Ni3CuO (Pm-3m), Ag substituting for Cu, 1 in 8 | OFR2 | density of states within about 0.4 eV of the Fermi level 1.117 states/eV per atom
Hf6CoP2 (P31m, No. 157), point defect Mo_Hf (14-fold site), 1 out of 18 | DFT (PBEsol) | density of states within about 0.4 eV of the Fermi level 0.689 states/eV per atom
CaZnPtGe2 (I-4m2, No. 119), point defect Cd_Ca, 1 out of 5 | PET-OMAD-S (machine-learned potential) | substitution energy 2.6 eV
TaNb2Mo5 (I4/mmm, No. 139), neutral point defect v_Mo (next to 2 Mo, 4 Nb and 2 Ta), 32-atom supercell | DFT (r2SCAN) | density of states within about 0.4 eV of the Fermi level 0.661 states/eV per atom
Mg3Hf3Zr (P6_3/m, No. 176), neutral point defect Zr_Mg, 28-atom supercell | DFT (r2SCAN) | mean outward shift of the defect site's first shell of neighbours -0.002 Å | largest shift of a host atom 0.067 Å
RbNa2TaSe4 (I-42m) | r²SCAN+D3(BJ) | calculated band gap 2.4 eV
RuNi4Al5 (P4/mmm, No. 123), point defect Ga_Al (site 3 of 3), 1 out of 20 | DFT (r2SCAN) | density of states within about 0.4 eV of the Fermi level 0.434 states/eV per atom
ZnAlAsS (R3m) | N12 (remark: doubtful: it includes the strain energy of another functional's geometry) | formation energy -0.5 eV/atom